* orthorhombic Ag4CaP2 (space group No. 65): PET-MAD-S 1.6 (machine-learned potential) (remark: without LO-TO splitting) highest phonon wavenumber at q = 0 (without LO–TO splitting) 355 cm^-1
* rhombohedral Ag3Cu3Sn2 (space group No. 160): PET-OMat-S (machine-learned potential) (remark: without LO-TO splitting) highest phonon wavenumber at q = 0 (without LO–TO splitting) 157 cm^-1
* tetragonal Pd4SbSn (space group No. 99): PBEsol (remark: without LO-TO splitting) highest phonon wavenumber at q = 0 (without LO–TO splitting) 206 cm^-1
* monoclinic O6RuSr2Y (space group No. 12): SevenNet-0 (machine-learned potential) (remark: without LO-TO splitting) highest phonon wavenumber at q = 0 (without LO–TO splitting) 715 cm^-1